Ga5NPAs3 [Cm], (010) surface, 5.7 Å film / r2SCAN / surface energy: 0.7 J/m2
monoclinic YBiO4 [C2/c] / MACE-MPA-0+D3(BJ) (machine-learned potential) / volume: 13 Å³/atom
monoclinic InAl4As2Sb3 [Cm] / r2SCAN / calculated smallest direct gap: 1.293 eV
orthorhombic ZrNiGe [Pnma], (001) surface, d_slab = 14.6 Å / LDA (remark: doubtful: it includes the strain energy of another functional's geometry) / surface energy: 2.7 J/m2
hexagonal ZnTiO3, Ag_{Zn} center, 1 of 8 replaced / vdW-DF-cx+U / net spin moment of the cell: 0.999 μB / largest spin moment on one atom: 0.416 μB
trigonal Cd3STe2 [P3m1], (11-20) surface, d_slab = 4.4 Å / r2SCAN / electron affinity: 3.4 eV
monoclinic PtNb2Te6 [C2/m] / LDA / calculated band gap: 0.0 eV
tetragonal HfTiNiSi2 [I-4m2] / r2SCAN / lattice constant a: 3.805 Å / lattice constant c: 10.51 Å / density: 7.445 g/cm³ / mean distance to the nearest neighbour: 2.465 Å / shortest distance between two atoms: 2.287 Å
rhombohedral ordered Ga0.625Al0.375N [R3m], B_{Ga} center (site 4 of 5), 5% B-doped / HSE06 / lattice constant a: 3.127 Å / lattice constant c: 61.26 Å / mean distance from the doped site to its 4 nearest neighbours: 1.677 Å / change in volume per atom: -1.818 %
Hf3ZrO2 [C2/m] / PBEsol / bulk modulus: 180 GPa
monoclinic PdNi2Sn4 [C2/m], (110) surface, d_slab = 11.6 Å / PBEsol / density of states within about 0.2 eV of the Fermi level: 0.564 states/eV per atom
ordered GaTe0.5S0.5, sheet / r2SCAN / ionization energy: 5.7 eV
MgSnSi2O6 [C2/c], neutral Mg-on-Sn antisite, 60-atom cell / HSE06 / mean outward shift of the defect site's first shell of neighbours: -0.115 Å / largest shift of a host atom: 0.367 Å
Sr3Cu4As4 [P-3m1], Ba substituting for Sr (site 2 of 2), 1 in 9 / LDA (remark: doubtful: it includes the strain energy of another functional's geometry) / substitution energy: 0.3 eV
Cd4S3Te [Cm], (010) surface, 10.6 Å film / PBEsol / electron affinity: 4.2 eV
monoclinic Si8C5Ge3 [Cm], As_{Ge} center (site 1 of 3), 1 of 6 replaced / BEEF-vdW / density of states within about 0.4 eV of the Fermi level: 0.134 states/eV per atom
Hf2MnRh, (110) film, around 9 angstroms thick, outermost manganese swapped out for iridium / PBEsol / density of states within about 0.2 eV of the Fermi level: 0.530 states/eV per atom
Ca5ZnO6 [C2/m], Hg substituting for Zn, 1 in 4 / PBEsol / calculated widest gap near the Fermi level: 2.684 eV / calculated gap between filled and empty levels: 2.684 eV
tetragonal Ti2RuNi2Al5 [P4/mmm] / r2SCAN / density of states within about 0.2 eV of the Fermi level: 0.546 states/eV per atom
Mg4PdAu2, (0001) film, thickness ≈ 15 Å, indices referred to the ordered cell, Cd substituted for the outermost Mg / PBEsol / density of states within about 0.2 eV of the Fermi level: 0.329 states/eV per atom
monoclinic YC [C2/m] / r2SCAN / density of states within about 0.2 eV of the Fermi level: 0.577 states/eV per atom
tetragonal Ir3PtAl4 [P4/mmm], neutral H_{i} center, 32-atom simulation cell / vdW-DF2 / density of states within about 0.4 eV of the Fermi level: 0.211 states/eV per atom
rhombohedral HgGeF6 [R-3], neutral Li_{i} center, 32-atom supercell, referenced to the pure elements / PET-MAD-S 1.6 (machine-learned potential) / defect formation energy: -3.9 eV
monoclinic Co2Pt2Cu3 [C2/m] / HSE06 / density of states within about 0.2 eV of the Fermi level: 0.302 states/eV per atom / spin polarisation near the Fermi level: -20.74 % / largest spin moment on one atom: 2.393 μB
hexagonal Ti4GeC2Bi [P-6m2] / PBEsol (remark: without LO-TO splitting) / top optical phonon: 626 cm-1
monoclinic CsTaP2O8 [C2/m], N_{O} center (site 2 of 3), 1 of 24 replaced / LDA (remark: doubtful: it includes the strain energy of another functional's geometry) / substitution energy: 5.4 eV
CmPd3 [Pm-3m], (111) surface, 7.1 Å film / PBEsol (remark: not the ground state) / density of states within about 0.2 eV of the Fermi level: 0.409 states/eV per atom / spin polarisation near the Fermi level: 7.93 % / largest spin moment on one atom: 6.646 μB
Ca2Ag, (10-10) film, about 7 Å thick, with Mg for the outermost Ca / HSEsol / calculated band gap: 0.0 eV
monoclinic Mo3VS5Se3 [Pm] / TM / density of states within about 0.4 eV of the Fermi level: 0.339 states/eV per atom
tetragonal Ti5Te4 [I4/m], (110) surface, d_slab = 7.1 Å / HISS / work function: 4.0 eV
monoclinic La2Si2O7 [C2/m], (110) surface, d_slab = 5.7 Å / HISS / electron affinity: 1.2 eV
triclinic Gd3CuO6 [P-1], (110) surface, d_slab = 5.9 Å / HSE06 (remark: doubtful: the cells may differ in a second way, such as a distortion that only some of them made, so their differences needn't come from the stated change) / electron affinity: 4.2 eV